- unsupported 6-cation-layer slab model of the brookite TiO$_2$ (100) surface, indexed on a 9.2 × 5.4 × 5.1 Å cell, with 3 H2O taken up on each face per 28 Å² cell: one-shot HSE06 on r2SCAN+rVV10 orbitals and geometries (remark: not checked against measurements; these methods wrongly put other TiO2 phases below rutile) energy relative to the bulk rutile (P42/mnm) phase and free H2O at 0 K -161.7 meV per cation, energy of the crystal that it was cut from relative to the bulk rutile (P42/mnm) phase -42.7 meV per cation